Within DFT-r2SCAN, AlGa3Ca2 (space group #156) is found to have a modulus of rigidity (G) of 48 GPa and an elastic modulus of 112 GPa.
ReVTa2 (space group #225) (spin polarization neglected) was studied in DFT-r2SCAN, where its modulus of rigidity (G) equals 79 GPa and its elastic modulus equals 215 GPa.
Within r2SCAN+rVV10, Hg2TlSbTe4 (space group #166) is found to have a modulus of rigidity (G) of 12 GPa and an elastic modulus of 34 GPa.
AlAuCa (space group #62) was studied in DFT-r2SCAN, where its modulus of rigidity (G) equals 32 GPa and its elastic modulus equals 84 GPa.
Within DFT-r2SCAN, Al2NaF7 (space group #63) is found to have a modulus of rigidity (G) of 54.9 GPa and an elastic modulus of 138 GPa.
Within DFT-PBE, LiC (space group #71) is found to have a modulus of rigidity (G) of 28 GPa and an elastic modulus of 70 GPa.
Within r2SCAN+rVV10, glaserite-type V2ErK3O8 (space group #164) is found to have a modulus of rigidity (G) of 31 GPa and an elastic modulus of 77 GPa.
YPdTl (space group P-62m) was studied in DFT-r2SCAN, where its modulus of rigidity (G) equals 31.2 GPa and its elastic modulus equals 84 GPa.
Within DFT-PBE, Mg13Dy3 (space group #229) is found to have a modulus of rigidity (G) of 15 GPa and an elastic modulus of 40 GPa.
Pd3Ti3GeP2 (space group #189) was studied in DFT-r2SCAN, where its modulus of rigidity (G) equals 78 GPa and its elastic modulus equals 203 GPa.
MnMoO4F2 (space group P1) was studied in r2SCAN+U, where its modulus of rigidity (G) equals 62.7 GPa and its elastic modulus equals 135 GPa.
CoSiTe (space group #14) was studied in DFT-r2SCAN, where its modulus of rigidity (G) equals 91 GPa and its elastic modulus equals 218 GPa.
Pt2Mo (space group #71) was studied in DFT-PBE, where its modulus of rigidity (G) equals 138.4 GPa and its elastic modulus equals 355 GPa.
IrGe (space group Pnma) was studied in DFT-r2SCAN, where its modulus of rigidity (G) equals 68.2 GPa and its elastic modulus equals 182 GPa.
Within DFT-PBE, MgHf2Ga2 (space group P4/mbm) is found to have a modulus of rigidity (G) of 67 GPa and an elastic modulus of 165 GPa.
K2MgC2O6 (space group #166) (spin polarization neglected) was studied in DFT-r2SCAN, where its modulus of rigidity (G) equals 28 GPa and its elastic modulus equals 73 GPa.
Zn3Pt2Ba (space group #191) was studied in DFT-r2SCAN, where its modulus of rigidity (G) equals 34 GPa and its elastic modulus equals 90 GPa.
Within DFT-r2SCAN, VZrSi (space group #129) is found to have a modulus of rigidity (G) of 78 GPa and an elastic modulus of 202 GPa.
Within DFT-PBE, Pt3Ta (space group #194) is found to have a modulus of rigidity (G) of 103.7 GPa and an elastic modulus of 275 GPa.
Al7CrO14H4 (space group #1) was studied in r2SCAN+U, where its modulus of rigidity (G) equals 152 GPa and its elastic modulus equals 366 GPa.
V3BN (space group #63) was studied in DFT-r2SCAN, where its modulus of rigidity (G) equals 183 GPa and its elastic modulus equals 452 GPa.
Within r2SCAN+rVV10, marcasite-type NaO2 is found to have a modulus of rigidity (G) of 12 GPa and an elastic modulus of 33 GPa.
Within DFT-PBE, GaAu2La (space group #63) is found to have a modulus of rigidity (G) of 21.5 GPa and an elastic modulus of 60 GPa.
Pt9Gd (space group #166) was studied in DFT-PBE, where its modulus of rigidity (G) equals 73 GPa and its elastic modulus equals 196 GPa.
Within r2SCAN+rVV10, SeO2 (space group #135) is found to have a modulus of rigidity (G) of 15 GPa and an elastic modulus of 38 GPa.
Within DFT-r2SCAN, GdAuGe (space group P63mc) is found to have a modulus of rigidity (G) of 47 GPa and an elastic modulus of 120 GPa.
WTaNa2O6 (space group #139) was studied in DFT-r2SCAN, where its modulus of rigidity (G) equals 116 GPa and its elastic modulus equals 296 GPa.
beta-Zn2BaAs2 was studied in DFT-r2SCAN, where its modulus of rigidity (G) equals 27.7 GPa and its elastic modulus equals 71 GPa.
Within r2SCAN+rVV10, FeCrO4H2 (space group #6) is found to have a modulus of rigidity (G) of 100 GPa and an elastic modulus of 249 GPa.
Bi2Ag (space group #140) was studied in DFT-r2SCAN, where its modulus of rigidity (G) equals 10 GPa and its elastic modulus equals 30 GPa.
TlBiF6 (space group P-6) was studied in DFT-r2SCAN, where its modulus of rigidity (G) equals 24 GPa and its elastic modulus equals 64 GPa.
Within DFT-r2SCAN, BaIrBiF (space group P4/nmm) is found to have a modulus of rigidity (G) of 30.3 GPa and an elastic modulus of 78.7 GPa.